DFT results

With vdW-DF3-opt2, we obtain for monoclinic CoInSi (space group P21/m, monoclinic) (+3% biaxial strain parallel to (010), zero out-of-plane strain) a DOS near EF (about ±0.2 eV) of 0.557 states/eV per atom.